Calculated properties

molybdenum mononitride (space group P6₃/mmc), bismuth replacing molybdenum (Bi_Mo) (site 1 of 2), 1/16 substitution
functional: PBEsol
average DOS within approximately ±0.4 eV of the Fermi level: 0.415 states/eV per atom

PtCoSi4 (space group R-3m), (11-20) surface, 5.8 Å film
functional: PBE
average DOS within approximately ±0.2 eV of the Fermi level: 0.459 states/eV per atom

In4 S2 Se1 Te1 (space group Pm), 2D sheet, 2 layers thick
functional: HSE06@PBE
computed smallest direct gap: 1.807 eV

3R-calcium disilicide (space group R3̄m), (101̄1) face, film thickness 16.1 Å
functional: SevenNet-0 (machine-learned potential)
surface energy σ: 0.7 J m⁻²

Ru5 Si3 (space group Pbam), (1 0 0) face, film thickness 10.4 Å
functional: LDA
mean NN distance: 2.377 Å
vertical distance between the film's topmost and bottommost nuclei: 9.441 Å
minimum distance between any two atoms: 2.325 Å

lutetium orthoniobate (space group I4₁/amd)
functional: PBEsol
cell volume per atom: 14 Å^3/atom

Bi2 Ga1 In1 (space group P4̄m2), (0 0 1) face, film thickness 19.2 Å
functional: WC
remark: doubtful
average DOS within approximately ±0.2 eV of the Fermi level: 0.272 states/eV per atom

Ge1 O4 Sn1 (space group Cmmm), (1 0 0) face, film thickness 6.5 Å
functional: RPBE
conduction band minimum below the vacuum level: 6.9 eV

boron nitride (space group Fmm2), 2D sheet, 5 layers thick
functional: TPSS
ionization energy: 5.8 eV

magnesium germanium nitride (space group R3m)
functional: PET-OMat-S (machine-learned potential)
elastic constant C44: 55.80 GPa
isotropic Poisson ratio (VRH): 0.265
polycrystalline P-wave velocity: 7.204 km/s
transverse acoustic velocity vT in polycrystalline form: 4.077 km/s
Debye temperature ΘD from the average sound velocity: 584.4 K

Hf2 S2 Se4 Zr1 (space group Cm), 2D sheet, layer count 1
functional: r2SCAN+rVV10
remark: doubtful
ionization energy: 5.9 eV

HfRe2 (space group P63/mmc), neutral Re vacancy (site 1 of 2), 36-atom cell
functional: r²SCAN
mean radial displacement of the defect's first coordination shell (positive outward): -0.080 Å
largest host-atom relaxation distance: 0.080 Å